P42/nmc tetragonal Hf0.5Zr0.5O2 containing 6.25% germanium on the metal sites, polar-phase (001) in-plane lattice, ε∥ = +1%, this phase in its lowest-energy epitaxial orientation, single quasirandom Hf15Zr15Ge2O64 supercell
functional: r2SCAN+rVV10
remark: this method missed its lab check; the tetragonal cell is distorted, and is tetragonal only on average
one third of the trace of the static dielectric tensor at fixed strain: 33.4
static ε^S33 in the film frame, with the fourfold axis in the film plane: 39.8
smallest principal value of εr^S (static): 18.8
intermediate principal value of the clamped static dielectric tensor: 32.4
highest principal static k value at fixed strain: 49.0

4-layer stack of InSe in AbbA CaaC AccA CbbC stacking, registry given bottom first, anions in caps
functional: LDA
remark: not checked against measurements
E_VBM − E_vac (top side): -5.570 eV
CBM energy referenced to the top-surface vacuum level: -4.866 eV